1. the reaction Ru(CH3)Cp(CO)2* → Ru(cyclo[CCHCHCHCH])(CH3)(CO)2* + H* on Ru(0001) precovered with 7.5 NH per nm², 1.59 nm² cell: harmonic transition-state theory on optB88-vdW//rev-vdW-DF2 (remark: the same calculation in rev-vdW-DF2 missed its lab check on clean surfaces' barriers; the layer has a lower arrangement that the search missed; may be too fast, as any rise to the separated fragments isn't counted) log₁₀ of the forward rate constant k$_f$ (s⁻¹) at 200 °C 8.3, log₁₀ of the forward rate constant k$_f$ (s⁻¹) at 300 °C 9.0, log₁₀ of the forward rate constant k$_f$ (s⁻¹) at 400 °C 9.5, log10(s$_r$) at 300 °C, with s$_r$ the reactive sticking coefficient without blocking by the layer 0.0
2. AlI$_3$* → AlI$_2$* + I* on the Al-terminated Al$_3$Ta(110) surface with 3.6 N(CH$_3$)$_2$/nm² preadsorbed, supercell area of 1.4 nm²: harmonic transition-state theory on rev-vdW-DF2 (remark: this method missed its lab check on clean surfaces' barriers; the layer rearranges into a higher form than its reference, and a lower one may exist; it may split as it lands; no saddle, and the path may rise further; may be too fast, as any rise to the separated fragments isn't counted) log₁₀ of the forward rate constant k$_f$ (s⁻¹) at 200 °C 2.9, log₁₀ of the forward rate constant k$_f$ (s⁻¹) at 300 °C 4.5, log₁₀ of the forward rate constant k$_f$ (s⁻¹) at 400 °C 5.7
3. SiHCl$_3$* → SiCl$_3$* + H* on the Si-terminated Mo$_3$Si(110) surface with 3.7 PF$_3$/nm² preadsorbed, supercell area of 1.35 nm²: harmonic transition-state theory on optB88-vdW//rev-vdW-DF2 (remark: the same calculation in rev-vdW-DF2 missed its lab check on clean surfaces' barriers; may be too fast, as any rise to the separated fragments isn't counted) log₁₀ of the forward rate constant k$_f$ (s⁻¹) at 200 °C 6.8, log₁₀ of the forward rate constant k$_f$ (s⁻¹) at 300 °C 7.7, log₁₀ of the forward rate constant k$_f$ (s⁻¹) at 400 °C 8.3
4. Rh(acac)(CO)$_2$* = Rh(acac)(CO)* + CO* on Zn-covered Rh(111), 15.9 Zn per nm², 1.57 nm² cell, acac: acetylacetonate: harmonic transition-state theory on r2SCAN+rVV10//rev-vdW-DF2 (remark: the same calculation in rev-vdW-DF2 missed its lab check on clean surfaces' barriers; the slab's lower magnetic state isn't used; may be too fast, as any rise to the separated fragments isn't counted) log₁₀ of the forward rate constant k$_f$ (s⁻¹) at 200 °C 6.5, log₁₀ of the forward rate constant k$_f$ (s⁻¹) at 300 °C 7.7, log₁₀ of the forward rate constant k$_f$ (s⁻¹) at 400 °C 8.5, log10 of the reactive sticking probability at 300 °C -0.5
5. reaction Al(Me-amd)I2* → Al(Me-amd)I* + I* on Al/Cu-terminated θ-CuAl2(101), Me-amd: N,N'-dimethylacetamidinate: harmonic transition-state theory on rev-vdW-DF2 (remark: this method missed its lab check on barriers; the saddle has no imaginary mode on a rigid slab) log₁₀ of the forward rate constant k$_f$ (s⁻¹) at 200 °C 12.0, log₁₀ of the forward rate constant k$_f$ (s⁻¹) at 300 °C 12.1, log₁₀ of the forward rate constant k$_f$ (s⁻¹) at 400 °C 12.2, log10 of the reverse reaction rate per site in s⁻¹ at unit coverages and 300 °C 10.4, log10 of the reactive sticking probability at 300 °C 0.0
6. c-[C(O)CCHCHCCCH$_2$CH$_2$]* → CHCHCC(O)CH$_2$CH$_2$CC* on Ir(100): harmonic transition-state theory on optB88-vdW//rev-vdW-DF2 (remark: the same calculation in rev-vdW-DF2 missed its lab check on barriers) log₁₀ of the forward rate constant k$_f$ (s⁻¹) at 200 °C 4.6, log₁₀ of the forward rate constant k$_f$ (s⁻¹) at 300 °C 6.1, log₁₀ of the forward rate constant k$_f$ (s⁻¹) at 400 °C 7.2, log10 k$_r$ (s⁻¹) for the reverse reaction at 300 °C -0.5
7. the reaction H2O* → OH* + H* on Al-terminated D023-ZrAl3(110): harmonic transition-state theory on r2SCAN+rVV10//rev-vdW-DF2 (remark: the same calculation in rev-vdW-DF2 missed its lab check on barriers) log₁₀ of the forward rate constant k$_f$ (s⁻¹) at 200 °C 8.9, log₁₀ of the forward rate constant k$_f$ (s⁻¹) at 300 °C 9.5, log₁₀ of the forward rate constant k$_f$ (s⁻¹) at 400 °C 9.9, log10 of the reverse reaction rate per site in s⁻¹ at unit coverages and 300 °C -3.1, log10 of the reactive sticking probability at 300 °C -0.4
8. BH$_3$* + I* → BH$_2$* + HI* over Mo(321) at an I precoverage of 6.3 per nm², supercell area of 1.11 nm²: harmonic transition-state theory on RPBE//rev-vdW-DF2 (remark: the barrier may be too high, as the path starts above the reactants' lowest state; the layer rearranges into a higher form than its reference, and a lower one may exist) log10 of the forward rate coefficient in s⁻¹ per surface site at 200 °C, for unit coverages of the reactants -9.3, log10 of the forward rate coefficient in s⁻¹ per surface site at 300 °C, for unit coverages of the reactants -5.3, log10 of the forward rate coefficient in s⁻¹ per surface site at 400 °C, for unit coverages of the reactants -2.5
9. Al–ligand bond scission in Al(N(CH$_3$)$_2$)3* giving Al(N(CH$_3$)$_2$)2* + N(CH$_3$)$_2$* on the Al/Ru termination of RuAl(110): harmonic transition-state theory on optB88-vdW//rev-vdW-DF2 (remark: the same calculation in rev-vdW-DF2 missed its lab check on barriers) log₁₀ of the forward rate constant k$_f$ (s⁻¹) at 200 °C 7.2, log₁₀ of the forward rate constant k$_f$ (s⁻¹) at 300 °C 8.3, log₁₀ of the forward rate constant k$_f$ (s⁻¹) at 400 °C 9.1, log10 of the reverse reaction rate per site in s⁻¹ at unit coverages and 300 °C 10.4, log10 of the reactive sticking probability at 300 °C 0.0
10. reaction Al(Me-amd)(C2H5)* → Al(Me-amd)* + C2H5* on Al-terminated Ni2Al3(10-11), Me-amd: N,N'-dimethylacetamidinate: harmonic transition-state theory on rev-vdW-DF2 (remark: this method missed its lab check on barriers; the barrier may be far too high, as the top wasn't joined to the reactant; no saddle, as the path falls straight to the products) log₁₀ of the forward rate constant k$_f$ (s⁻¹) at 200 °C -0.1, log₁₀ of the forward rate constant k$_f$ (s⁻¹) at 300 °C 2.5, log₁₀ of the forward rate constant k$_f$ (s⁻¹) at 400 °C 4.4, log10 of the reverse reaction rate per site in s⁻¹ at unit coverages and 300 °C 4.0
11. TaI$_5$* → TaI$_4$* + I* elementary reaction on Si-terminated TaSi$_2$ ((10$\bar{1}$2) facet) with an I precoverage of 6.5 per nm², supercell area of 1.53 nm²: harmonic transition-state theory on optB88-vdW//rev-vdW-DF2 (remark: the same calculation in rev-vdW-DF2 missed its lab check on clean surfaces' barriers; the surface itself rearranges; an adsorbed state may be short-lived; it may split as it lands; the search may have missed a lower arrangement of the layer; the barrier may be too low, as DFT didn't follow the whole path; may be too fast, as any rise to the separated fragments isn't counted) log₁₀ of the forward rate constant k$_f$ (s⁻¹) at 200 °C 0.2, log₁₀ of the forward rate constant k$_f$ (s⁻¹) at 300 °C 2.5, log₁₀ of the forward rate constant k$_f$ (s⁻¹) at 400 °C 4.0
12. Al(C$_2$H$_5$)F$_2$(a) → Al(C$_2$H$_5$)F(a) + F(a) on the Al-terminated (100) face of NiAl: harmonic transition-state theory on optB88-vdW//rev-vdW-DF2 (remark: the same calculation in rev-vdW-DF2 missed its lab check on barriers) log₁₀ of the forward rate constant k$_f$ (s⁻¹) at 200 °C 8.8, log₁₀ of the forward rate constant k$_f$ (s⁻¹) at 300 °C 9.5, log₁₀ of the forward rate constant k$_f$ (s⁻¹) at 400 °C 10.0, log10 of the reverse reaction rate per site in s⁻¹ at unit coverages and 300 °C 9.4, log10 of the reactive sticking probability at 300 °C 0.0
13. Hf(NH$_3$)Br$_3$* → Hf(NH$_3$)Br$_2$* + Br* on Hf/N-terminated HfN(100): harmonic transition-state theory on r2SCAN+rVV10//rev-vdW-DF2 (remark: the same calculation in rev-vdW-DF2 missed its lab check on barriers) log₁₀ of the forward rate constant k$_f$ (s⁻¹) at 200 °C 9.3, log₁₀ of the forward rate constant k$_f$ (s⁻¹) at 300 °C 9.9, log₁₀ of the forward rate constant k$_f$ (s⁻¹) at 400 °C 10.3, log10 of the reverse reaction rate per site in s⁻¹ at unit coverages and 300 °C 8.9
14. the reaction Al(acac)* → Al* + acac* on Pt(111), acac: acetylacetonate: harmonic transition-state theory on optB88-vdW//rev-vdW-DF2 (remark: the same calculation in rev-vdW-DF2 missed its lab check on barriers) log₁₀ of the forward rate constant k$_f$ (s⁻¹) at 200 °C -13.5, log₁₀ of the forward rate constant k$_f$ (s⁻¹) at 300 °C -8.9, log₁₀ of the forward rate constant k$_f$ (s⁻¹) at 400 °C -5.7, log10 of the reverse reaction rate per site in s⁻¹ at unit coverages and 300 °C 12.2
15. Cu–ring bond cleavage in adsorbed Cu(cyclo[CCHCHCHCH]) on Cu(111), giving Cu* and cyclo[CCHCHCHCH]*: harmonic transition-state theory on RPBE//rev-vdW-DF2 (remark: an adsorbate's ring lies on the surface, and has nearly left its metal) log₁₀ of the forward rate constant k$_f$ (s⁻¹) at 200 °C 6.1, log₁₀ of the forward rate constant k$_f$ (s⁻¹) at 300 °C 7.2, log₁₀ of the forward rate constant k$_f$ (s⁻¹) at 400 °C 8.0
16. reaction Al(CH3CH(CH2)CH3)(iPr-amd)* → Al(iPr-amd)* + CH3CH(CH2)CH3* on Al/Cu-terminated η2-CuAl(001) (axes b < c < a), iPr-amd: N,N'-diisopropylacetamidinate: harmonic transition-state theory on optB88-vdW//rev-vdW-DF2 (remark: the same calculation in rev-vdW-DF2 missed its lab check on barriers) log₁₀ of the forward rate constant k$_f$ (s⁻¹) at 200 °C 5.8, log₁₀ of the forward rate constant k$_f$ (s⁻¹) at 300 °C 7.6, log₁₀ of the forward rate constant k$_f$ (s⁻¹) at 400 °C 8.8, log10 of the reverse reaction rate per site in s⁻¹ at unit coverages and 300 °C 10.1